DFT results

Q: What does HSE06 give for Nb2O6Pb in C2/c, no. 15?
A: The computed band gap is 3.94 eV.

Q: What does r2SCAN give for a neutral missing N atom in N4Th2Ti in Cmce, no. 64?
A: The change of the net moment by a vacancy is 0.00 μB.

Q: What does r2SCAN+U give for MnP2O7 in Cmcm?
A: The energy of formation is -2.23 eV/atom.

Q: What does r2SCAN+U give for Cl4Ti in P21/c, no. 14?
A: The energy of formation is -1.72 eV/atom.

Q: What does r2SCAN give for CaFe4P2 in P42/mnm, no. 136?
A: The energy of formation is -0.48 eV/atom.

Task: estimate the HSE06 result for Al2S5Sr2 in P41212, no. 92.
Answer: computed band gap 4.42 eV

Q: What does HSE06 give for BFN2Sr2 in Pnma, no. 62?
A: The computed least direct gap is 3.63 eV.

Q: What does r2SCAN give for CaCdFeGaO5 in P212121, no. 19?
A: The energy of formation is -2.06 eV/atom.